First-principles data

A (101) slab of titanium nickel gallium antimonide Ti2Ni2GaSb (space group I-42d, tetragonal) (top layer Ni, then TiSb, Ni and TiGa, from the bulk band edges) was studied in r2SCAN, where its E_vac − E_CBM equals 3.8 eV.
A (001) slab of As1 Pd5 Sb1 (space group P4/mmm, tetragonal) (top layer a half-occupied layer of As, then 2 Pd) was studied in r2SCAN, where its γ_surf equals 1.0 J/m².
Within r2SCAN, a (010) slab of Fe-Pd-Pt compound Fe3Pd2Pt (space group Cmmm, orthorhombic) (top layer FePd, then FePt) is found to have a displacement of surface iron atoms away from the middle of the slab of -0.15 angstrom and a displacement of surface palladium atoms away from the middle of the slab of 0.02 angstrom.
Within HSE06, Au(i) in o-HfO2 (space group Pca2_1, orthorhombic) (remark: further charges may be stable) is found to have a (4+/3+) level relative to the valence band maximum of 0.23 eV, a (4+/3+) level's depth below the conduction band minimum of 5.85 eV, a (3+/2+) level relative to the valence band maximum of 1.65 eV, a (3+/2+) level's depth below the conduction band minimum of 4.43 eV, a (2+/+) level relative to the valence band maximum of 1.67 eV and a (2+/+) level's depth below the conduction band minimum of 4.42 eV.
O vacancy in La2O2Te (space group I4/mmm) was studied in r2SCAN with HSE06 band edges (remark: further charges may be stable), where its ZPL (e⁻ capture at q = +2) equals 1.84 eV, its lattice relaxation energy for electron capture by the +2 charge state equals 0.62 eV, its mean phonon energy ħω for electron capture at q = +2 equals 33 meV, its Huang–Rhys factor (lower bound) for electron capture in the +2 charge state equals 18.7, its classical barrier height E_b for radiationless electron capture at defect charge +2 equals 0.60 eV and its PL band maximum ħω_max for radiative capture of a CBM electron in charge state +2 equals 1.22 eV.
A neutral Si vacancy in Ca2LaZn4Si4 (space group Immm) (site 4i at 0 0 0.31, Si-rich) was studied in r2SCAN, where its unrelaxed E_form equals 1.60 eV.
Within r2SCAN, a (102) slab of defect chalcopyrite ZnGa2Se4 (top layer Se, then ZnGa2Se3, from the bulk band edges) is found to have a VBM depth below vacuum of 6.3 eV.
A (110) slab of CaCoSi2O6 pyroxene (top layer O, then Co, O and Si, from the bulk band edges) was studied in r2SCAN+U, where its VBM depth below vacuum equals 6.7 eV.
A random alloy of Hf0.625Zr0.375O2 (space group Pbca) was studied in r2SCAN, where its ΔH_f equals -3.8 eV atom⁻¹.
O vacancy in Ba3SiO5 (space group I4/mcm) (site 4c at 0 0 0, in the growth that favours it most) was studied in r2SCAN with HSE06 band edges (remark: further charges may be stable), where its defect formation energy at the valence band maximum (q = +2) equals -5.28 eV, its defect formation energy at the valence band maximum (q = +1) equals -2.77 eV and its defect formation energy at the valence band maximum (q = 0) equals 1.21 eV.
A small hole polaron in chalcopyrite-type CuPN2 was studied in r2SCAN, where its polaron binding energy equals 0.11 eV, its energy level above the valence band maximum equals 0.34 eV and its lattice deformation energy equals 0.23 eV.
Within r2SCAN, a (10-10) slab of titanium copper antimonide Ti5CuSb3 (space group P6_3/mcm, hexagonal) (top layer Sb, then Ti) is found to have a workfunction of 4.3 eV.
Within HSE06, Ga(Ge) in Al2 Ge2 O7 (space group C2/c, monoclinic) is found to have a (+/0) level relative to the valence band maximum of 0.71 eV, a (+/0) level's depth below the conduction band minimum of 4.91 eV, a (0/-) level relative to the valence band maximum of 1.60 eV and a (0/-) level's depth below the conduction band minimum of 4.02 eV.
Within r2SCAN+rVV10 with HSE06 band edges, S(Sb) in Rb1 S2 Sb1 (space group P-1, triclinic) (Wyckoff 2i, at 0.31 0.42 0.85 in direct coordinates) is found to have a number of unpaired electrons (q = +1) of 0.00, a number of unpaired electrons (q = 0) of 1 and a number of unpaired electrons (q = -1) of 0.00.
Within HSE06, C(P) in Be2 Ge1 P4 Si1 (space group I-4, tetragonal) is found to have a (0/-) level relative to the valence band maximum of 0.06 eV and a (0/-) level's depth below the conduction band minimum of 1.52 eV.
A random mixed crystal of SrBiSbO6 (space group P-31m, trigonal) was studied in r2SCAN, where its enthalpy of mixing equals 4.2 meV per atom, its Ω (regular solution model) equals 0.076 eV per shared site, its D_calc equals 6.21 g/cm³ and its volume in excess of the Vegard's law prediction equals 0.0 %.